{"compound": "LaPdAl5", "space_group": "P4/mmm", "method": "vdW-DF3-opt1", "bulk modulus K [GPa]": 82}
{"compound": "Co2PtNi", "space_group": "Amm2", "system": "(100) biaxial strain, ε = -3%", "method": "SOGGA", "magnetization M [μ_B/atom]": 1.1}
{"compound": "MgCd2Sn2S5", "space_group": "R-3m", "method": "DFT-r2SCAN", "volume per atom [Å³ per atom]": 21}
{"compound": "Nb3CoNi2Si3", "space_group": "P3m1", "system": "(0001) biaxial strain, ε = +1%", "method": "DFT (LDA)", "computed bandgap [eV]": 0.0}